DFT results

Calculations on a Sb dopant on a Ta site in ferroelectric LiTaO<sub>3</sub> (No. 161) with HSE06 (remark: the host's gap is unsure) yield a (0/2−) charge transition level above the VBM of 4.52 eV and a (0/2−) charge transition level below the CBM of 0.97 eV.

Calculations on F on O's site next to a vacancy of O in θ-Al2O3 (C2/m) (in its lowest form at each charge) with HSE06 (remark: its two charges lie on unlike sites or axes; not checked against measurements) yield a (0/−) charge transition level above the VBM of 5.92 eV, a pressure dependence of the (0/-1) level above E<sub>V</sub>, d(E<sub>T</sub> − E<sub>V</sub>)/dP of 11 meV/GPa and a d(E<sub>C</sub> − E<sub>T</sub>)/dp, 0/-1 level of 34 meV/GPa.

With r2SCAN, we obtain for the complex formed by an interstitial H atom and an interstitial N atom in m-HfO<sub>2</sub> (total magnetization (μB): 1 for q = +1, 0 for q = 0, metastable minimum for q = 0) (remark: one charge is never the lowest (negative U); this method missed its lab check) a (+/0) charge transition level above the VBM of 1.42 eV and a (+/0) charge transition level below the CBM of 3.17 eV.

With r2SCAN+rVV10 with HSE06 band edges, we obtain for an interstitial B atom in cristobalite-like GeSe<sub>2</sub> (No. 122) (remark: a lower state may be missing) a (0/−) charge transition level above the VBM of 1.34 eV and a (0/−) charge transition level below the CBM of 1.04 eV.

With r2SCAN, we obtain for the complex formed by a B dopant on a Si site and a C dopant on a Si site in beta-Si<sub>3</sub>N<sub>4</sub> (most stable geometry for each charge state) (remark: its two charges lie on unlike sites or axes; not checked against measurements) a (+/0) charge transition level above the VBM of 0.04 eV, a pressure dependence of the (+1/0) level above E<sub>V</sub>, d(E<sub>T</sub> − E<sub>V</sub>)/dP of -6 meV/GPa and a d(E<sub>C</sub> − E<sub>T</sub>)/dp, +1/0 level of 20 meV/GPa.

With r2SCAN with HSE06 band edges, we obtain for an interstitial B atom in GaN (remark: a lower state may be missing; a charge may not be stable; an unsure finite-size correction; the host's gap may be too narrow) a (3+/+) charge transition level above the VBM of 1.86 eV and a (3+/+) charge transition level below the CBM of 1.35 eV.

Calculations on Bi atom adsorbed on the surface of a freestanding 1T-HfSe<sub>2</sub> monolayer with HSE06 (remark: such values missed their lab check) yield a (2+/+) charge transition level above the VBM of 0.24 eV, a (2+/+) charge transition level below the CBM of 1.13 eV, a charge-state transition energy E(+2/+1) on the absolute vacuum scale of -5.90 eV, a (+/0) charge transition level above the VBM of 0.96 eV, a (+/0) charge transition level below the CBM of 0.40 eV and a charge-state transition energy E(+1/0) on the absolute vacuum scale of -5.17 eV.

With rev-vdW-DF2, we obtain for indium atom replacing tungsten in a free-standing 2H-WSe<sub>2</sub> monolayer (remark: such values missed their lab check) a (−/2−) charge transition level above the VBM of 1.77 eV, a (−/2−) charge transition level below the CBM of -0.17 eV and a charge-state transition energy E(-1/-2) on the absolute vacuum scale of -3.54 eV.

Calculations on Hf-site Mn in free-standing 1T-HfS<sub>2</sub> single layer with HSE06 (remark: the defect holds the carrier little better than the perfect sheet does; such values missed their lab check) yield a (2+/0) charge transition level above the VBM of -0.12 eV, a (2+/0) charge transition level below the CBM of 2.30 eV and a charge-state transition energy E(+2/0) on the absolute vacuum scale of -7.18 eV.

With r2SCAN, we obtain for the complex formed by a C dopant on a N site and a vacant B site in c-BN (most stable geometry for each charge state) (remark: not checked against measurements) a (−/2−) charge transition level above the VBM of 2.21 eV, a pressure dependence of the (-1/-2) level above E<sub>V</sub>, d(E<sub>T</sub> − E<sub>V</sub>)/dP of 4 meV/GPa and a d(E<sub>C</sub> − E<sub>T</sub>)/dp, -1/-2 level of -1 meV/GPa.

With HSE06, we obtain for Bi atom adsorbed on the surface of a freestanding 1T-SnSe<sub>2</sub> monolayer (remark: a shallow level, mostly set by the cell's size; depends on the cell's size; such values missed their lab check) a (+/0) charge transition level above the VBM of 1.16 eV, a (+/0) charge transition level below the CBM of 0.37 eV and a charge-state transition energy E(+1/0) on the absolute vacuum scale of -5.42 eV.

With HSE06, we obtain for interstitial Fe in 4H-SiC (P63mc) (net spin 2 μB at charge 0 and 1 μB at charge -1) a (0/−) charge transition level above the VBM of 2.63 eV and a (0/−) charge transition level below the CBM of 0.51 eV.

Calculations on S replacing one Mo atom in an isolated Janus MoSSe monolayer of 2H type with r2SCAN+rVV10+SOC (remark: an unsure charge correction; such values missed their lab check) yield a (−/2−) charge transition level above the VBM of 2.24 eV, a (−/2−) charge transition level below the CBM of -0.65 eV and a charge-state transition energy E(-1/-2) on the absolute vacuum scale of -3.57 eV.

Calculations on Ti adatom on free-standing monolayer 2H-MoSe<sub>2</sub> with rev-vdW-DF2 (remark: such values missed their lab check) yield a (2+/+) charge transition level above the VBM of -0.19 eV, a (2+/+) charge transition level below the CBM of 1.69 eV, a charge-state transition energy E(+2/+1) on the absolute vacuum scale of -5.73 eV, a (+/0) charge transition level above the VBM of -0.48 eV, a (+/0) charge transition level below the CBM of 1.98 eV and a charge-state transition energy E(+1/0) on the absolute vacuum scale of -6.02 eV.

With HSE06, we obtain for Li on Zn's site next to a vacancy of In in InGaZnO4 (P2/m) (with its cations ordered, on the In site with 6 O neighbours at a mean 2.19 Å, net spin 2 μB at charge 0 and 1 μB at charge -1) (remark: the same atoms are lower as another defect) a (0/−) charge transition level above the VBM of 1.03 eV and a (0/−) charge transition level below the CBM of 1.99 eV.

With HSE06, we obtain for an interstitial C atom in B-Nb<sub>2</sub>O<sub>5</sub> (No. 15) (remark: a lower state may be missing; the host's gap is unsure; this method missed its lab check) a (4+/3+) charge transition level above the VBM of 3.40 eV, a (4+/3+) charge transition level below the CBM of 0.77 eV, a (3+/0) charge transition level above the VBM of 3.63 eV and a (3+/0) charge transition level below the CBM of 0.54 eV.